Simulation summary

With RPBE, we obtain for tantalum at a Σ = 17 (410)[001] symmetrical tilt boundary in an fcc copper bicrystal (area per solute atom of 0.79 nm²) (remark: only its sign in r2SCAN was checked against measurements) a Rice-Wang ΔW_sep per solute, no solute migration to a better surface site after cleavage (< 0 embrittling) of 1.56 eV.

Calculations on Ag at the [1-210](20-21) STGB in hcp Ru (tilt axis [1-210], boundary plane (20-21)) (area per solute atom of 0.72 nm²) with DFT-PBEsol (remark: only its sign in r2SCAN was checked against measurements) yield a Rice-Wang ΔW_sep per solute, no solute migration to a better surface site after cleavage (< 0 embrittling) of -1.05 eV.

Calculations on Mg substituting for Si at the coincidence CoSi2–bilayer graphene interface (Si-terminated CoSi2(111)) (one solute atom per 1.10 nm², matched at 3:7 surface cells, rotated by 10.9°, graphene strained by 0.1% and 0.1%) with RPBE+D4 (remark: the same calculation in r2SCAN missed its lab check; an idealized interface, with no sites tried inside the graphene) yield a Rice-Wang strengthening energy per solute atom (negative if embrittling) with the solute on the graphene fracture surface of 2.33 eV.

With RPBE, we obtain for Ge at the coincidence interface of Rh(111) with Ti-terminated TiN(111) (one solute atom per 1.00 nm², matched at 16:13 surface cells, rotated by 13.9°, TiN strained by -0.4% and -0.4%) (remark: the same calculation in r2SCAN missed its lab check; an idealized interface, with no sites tried inside the TiN; the conductor would break within itself first) a ΔW_sep per solute atom (Rice-Wang), solute on the Rh fracture surface, negative for embrittlement of -0.80 eV.

Calculations on In at the Σ5 (001) twist GB in fcc Rh (area per solute atom of 0.72 nm²) with RPBE (remark: only its sign in r2SCAN was checked against measurements) yield a Rice-Wang change in cleavage work per impurity atom (negative when embrittling), impurity at its minimum-energy site on either cleaved surface of -0.70 eV.

With RPBE, we obtain for Ni at the coincidence interface of Mo(110) with bcc Ta(110) (one solute atom per 0.63 nm², matched at 9:8 surface cells, rotated by 19.5°, Ta strained by 1.1% and 1.1%) (remark: the same calculation in r2SCAN missed its lab check; an idealized interface, with no sites tried inside the Ta; an atom of the conductor has entered the other material) a ΔW_sep per solute atom (Rice-Wang), solute on the Ta fracture surface, negative for embrittlement of -0.92 eV.

With DFT (r2SCAN), we obtain for Zn substituting for Rh at the Σ3 (111)[1-10] symmetric tilt grain boundary in CsCl-type RhAl (one solute atom per 0.61 nm²) (remark: not checked against measurements; the fracture surfaces are metastable) a Rice-Wang ΔW_sep per solute, no solute migration to a better surface site after cleavage (< 0 embrittling) of -0.86 eV, a Δ(2γ_int), solute left at its as-cleaved site of -0.22 J/m2 and a surface segregation energy from a substitutional site in bulk RhAl, solute left at its as-cleaved site (negative if bound) of -2.18 eV.

With DFT-PBEsol, we obtain for P substituting for Cu at the coincidence interface of Al-terminated θ-CuAl2(001) with Ta-terminated WC-type TaN(0001) (one solute atom per 1.08 nm², matched at 3:15 surface cells, rotated by 15°, TaN strained by 0.1% and -3.7%) (remark: the same calculation in r2SCAN missed its lab check; an idealized interface, with no sites tried inside the TaN; the fracture surfaces are metastable; a lower, rearranged form isn't counted; may depend strongly on the coverage; the conductor would break within itself first) a Rice-Wang strengthening energy per solute atom (positive = strengthening, negative = embrittling), solute remaining on the CuAl2 surface of -0.64 eV.

Calculations on Ti substitution for Al at the coincidence-lattice interface between IrAl(110) and O-terminated α-quartz SiO2(0001) (Γ = 1/1.27 atoms/nm², 10:6 interface supercell, twisted by 0°, SiO2 lattice strained 1.4% and -0.6%) with DFT (r2SCAN) (remark: this method missed its lab check; an idealized interface, with no sites tried inside the SiO2; the partner has distorted; the host has moments that may be an artifact; the conductor would break within itself first; the fracture surfaces are metastable; the bare oxygen-rich face may have a lower form) yield a Rice-Wang strengthening energy per solute atom (positive = strengthening, negative = embrittling), solute remaining on the IrAl surface of 0.54 eV and a shift in the work of separation per unit interface area due to segregation, for cleavage leaving the solute on IrAl of 0.07 J/m2.

With DFT-PBEsol, we obtain for Mn replacing Si at the (101) twin boundary in C54-phase TiSi2 (one impurity atom per 0.80 nm², a being the shortest cell edge and c the longest) (remark: not checked against measurements) a Rice-Wang change in cleavage work per impurity atom (negative when embrittling), impurity at its minimum-energy site on either cleaved surface of -0.45 eV.

With DFT-PBEsol, we obtain for Cl at the Σ11 (113)[1-10] symmetric tilt grain boundary in fcc Ag (one solute atom per 0.70 nm²) (remark: only its sign in r2SCAN was checked against measurements) a Rice-Wang change in cleavage work per impurity atom (negative when embrittling), impurity at its minimum-energy site on either cleaved surface of -1.99 eV.

Calculations on Ni impurity at the coincidence-matched Cu(111)/bilayer-graphene heterointerface (one solute atom per 0.66 nm², matched at 12:13 surface cells, rotated by 16.1°, graphene strained by -1.5% and -1.5%) with r2SCAN+rVV10 (remark: the same calculation in r2SCAN missed its lab check; an idealized interface, with no sites tried inside the graphene) yield a Rice-Wang strengthening energy per solute atom (negative if embrittling) with the solute on the graphene fracture surface of 3.72 eV and a ΔW_sep (per unit area, solute on graphene fracture surface) of 0.90 J/m2.

Calculations on Mn substituting for Al at the coincidence interface of Al-terminated θ-CuAl2(001) with Ti(0001) (area per solute 1.08 nm², surface cell ratio 3:15, relative rotation 15°, residual Ti strain 0.1% / -3.6%) with RPBE (remark: the same calculation in r2SCAN missed its lab check; an idealized interface, with no sites tried inside the Ti; the partner has distorted; the interface was relaxed in a higher electronic state; the conductor would break within itself first; the fracture surfaces are metastable) yield a Rice-Wang strengthening energy per solute atom (positive = strengthening, negative = embrittling), solute remaining on the CuAl2 surface of 0.08 eV.

With DFT-PBEsol, we obtain for Re at the coincidence interface of Cu(111) with bcc Ta(110) (one solute atom per 0.78 nm², matched at 14:10 surface cells, rotated by 10.2°, Ta strained by 3.1% and -2.7%) (remark: the same calculation in r2SCAN missed its lab check; an idealized interface, with no sites tried inside the Ta; the conductor would break within itself first) a ΔW_sep per solute atom (Rice-Wang), solute on the Ta fracture surface, negative for embrittlement of 0.72 eV.

With rev-vdW-DF2, we obtain for In at the coherent Cu(111)–2 ML h-BN interface (Γ = 1/0.66 atoms/nm², 1:1 interface supercell, twisted by 0°, BN lattice strained 0.7% and 0.7%) (remark: the same calculation in r2SCAN missed its lab check; an idealized interface, with no sites tried inside the BN; includes a transfer of charge that parted faces wouldn't have) a Rice-Wang strengthening energy per solute atom (positive = strengthening, negative = embrittling), solute remaining on the BN surface of 2.39 eV.

Calculations on Cl segregated at the Σ9 (221)[1-10] symmetric tilt grain boundary in bcc W (area per solute atom of 0.90 nm²) with RPBE (remark: only its sign in r2SCAN was checked against measurements) yield a Rice-Wang change in cleavage work per impurity atom (negative when embrittling), impurity at its minimum-energy site on either cleaved surface of -4.47 eV.

With RPBE, we obtain for chromium solute at the Σ11[1-10](113) symmetrical tilt grain boundary in face-centered cubic iridium (area per solute atom of 0.86 nm²) (remark: only its sign in r2SCAN was checked against measurements) a Rice-Wang change in cleavage work per impurity atom (negative when embrittling), impurity at its minimum-energy site on either cleaved surface of -0.10 eV.

With DFT (r2SCAN), we obtain for Ni-site Zn at the [1-10] symmetric tilt Σ3 (111) grain boundary in CsCl-type NiAl (area per solute atom of 0.57 nm²) (remark: not checked against measurements; the fracture surfaces are metastable) a Rice-Wang change in cleavage work per impurity atom (negative when embrittling), impurity at its minimum-energy site on either cleaved surface of -0.90 eV, a W_sep(segregated) − W_sep(clean), solute at the lowest-energy site on either fracture surface of -0.25 J/m2 and an E_seg^FS (substitutional in bulk NiAl → lowest-energy site on either fracture surface, negative = bound) of -1.42 eV.

With RPBE, we obtain for Y at the Σ17 (530)[001] symmetric tilt boundary in bcc Mo (area per solute atom of 0.87 nm²) (remark: only its sign in r2SCAN was checked against measurements) a Rice-Wang change in cleavage work per impurity atom (negative when embrittling), impurity at its minimum-energy site on either cleaved surface of -1.96 eV.

Calculations on Ag segregated to the coincidence interface between Mo(110) and TiN(001) (Γ = 1/0.84 atoms/nm², 12:10 interface supercell, twisted by 26.2°, TiN lattice strained -1.9% and -4.1%) with DFT (r2SCAN) (remark: this method missed its lab check; an idealized interface, with no sites tried inside the TiN; the fracture surfaces are metastable) yield a Rice-Wang strengthening energy per solute atom (positive = strengthening, negative = embrittling), solute remaining on the TiN surface of 0.67 eV and a shift in the work of separation per unit interface area due to segregation, for cleavage leaving the solute on TiN of 0.13 J/m2.

Calculations on Ni at the Ru(0001)/TiN(111) coincidence interface with N-terminated TiN (Γ = 1/1.01 atoms/nm², 16:13 interface supercell, twisted by 13.9°, TiN lattice strained 0.3% and 0.3%) with RPBE (remark: the same calculation in r2SCAN missed its lab check; an idealized interface, with no sites tried inside the TiN) yield a ΔW_sep per solute atom (Rice-Wang), solute on the Ru fracture surface, negative for embrittlement of 0.05 eV.

With DFT (r2SCAN), we obtain for B substituting for Si at the coincidence interface of tetragonal MoSi2(110) with N-terminated wurtzite AlN(000-1) (Γ = 1/0.71 atoms/nm², 4:9 interface supercell, twisted by 0.1°, AlN lattice strained -2.8% and -3.1%) (remark: this method missed its lab check; an idealized interface, with no sites tried inside the AlN; the fracture surfaces are metastable; the conductor would break within itself first; includes a transfer of charge that parted faces wouldn't have) a Rice-Wang strengthening energy per solute atom (positive = strengthening, negative = embrittling), solute remaining on the AlN surface of -4.53 eV and a shift in the work of separation per unit interface area due to segregation, for cleavage leaving the solute on AlN of -1.03 J/m2.

Calculations on C substituting for Si at the coincidence interface of Pnma NiSi(010) with Ta-terminated WC-type TaN(0001) (Γ = 1/1.42 atoms/nm², 5:19 interface supercell, twisted by 7.4°, TaN lattice strained 3.5% and -3%) with DFT (r2SCAN) (remark: this method missed its lab check; an idealized interface, with no sites tried inside the TaN; the host has moments that may be an artifact; the conductor would break within itself first) yield a Rice-Wang strengthening energy per solute atom (positive = strengthening, negative = embrittling), solute remaining on the NiSi surface of 0.49 eV and a shift in the work of separation per unit interface area due to segregation, for cleavage leaving the solute on NiSi of 0.06 J/m2.

Calculations on Ti at the coincidence interface of Mo(110) with Ti(0001) (area per solute 1.05 nm², surface cell ratio 15:14, relative rotation 0.4°, residual Ti strain 1.4% / -0.6%) with DFT-PBEsol (remark: the same calculation in r2SCAN missed its lab check; an idealized interface, with no sites tried inside the Ti; the partner has distorted; a lower, rearranged form isn't counted) yield a ΔW_sep per solute atom (Rice-Wang), solute on the Ti fracture surface, negative for embrittlement of 1.44 eV.

With DFT (r2SCAN), we obtain for Si-terminated CoSi2(111)/Ru(0001) coincidence interface with Mn on the Co site (area per solute 0.86 nm², surface cell ratio 7:13, relative rotation 5.2°, residual Ru strain 2% / 2%) (remark: this method missed its lab check; an idealized interface, with no sites tried inside the Ru; the conductor would break within itself first) a Rice-Wang strengthening energy per solute atom (positive = strengthening, negative = embrittling), solute remaining on the CoSi2 surface of 0.52 eV and a shift in the work of separation per unit interface area due to segregation, for cleavage leaving the solute on CoSi2 of 0.10 J/m2.

With DFT-PBEsol, we obtain for interstitial F at the coincidence interface of B20 CoSi(001) with TiN(001) (Γ = 1/0.77 atoms/nm², 4:9 interface supercell, twisted by 0°, TiN lattice strained -2.4% and -2.4%) (remark: the same calculation in r2SCAN missed its lab check; an idealized interface, with no sites tried inside the TiN; the interface was relaxed in a higher electronic state) a Rice-Wang strengthening energy per solute atom (positive = strengthening, negative = embrittling), solute remaining on the CoSi surface of -2.02 eV.

Calculations on Ti substituting for W at the coincidence interface of tetragonal WSi2(110) with Ti-terminated TiN(111) (Γ = 1/0.71 atoms/nm², 4:9 interface supercell, twisted by 0.2°, TiN lattice strained 1.2% and 0.4%) with RPBE (remark: the same calculation in r2SCAN missed its lab check; an idealized interface, with no sites tried inside the TiN; the conductor would break within itself first) yield a Rice-Wang strengthening energy per solute atom (positive = strengthening, negative = embrittling), solute remaining on the WSi2 surface of -0.52 eV.

With DFT (r2SCAN), we obtain for Cl-substituted Sc site at the metastable Al3Sc(111)–N-terminal wurtzite AlN(000-1) coincidence-lattice interface (Γ = 1/1.16 atoms/nm², 4:13 interface supercell, twisted by 13.9°, AlN lattice strained 3.2% and 3.2%) (remark: this method missed its lab check; an idealized interface, with no sites tried inside the AlN; the clean interface may be only metastable; the conductor would break within itself first; the fracture surfaces are metastable) a Rice-Wang strengthening energy per solute atom (positive = strengthening, negative = embrittling), solute remaining on the Al3Sc surface of -1.65 eV and a shift in the work of separation per unit interface area due to segregation, for cleavage leaving the solute on Al3Sc of -0.23 J/m2.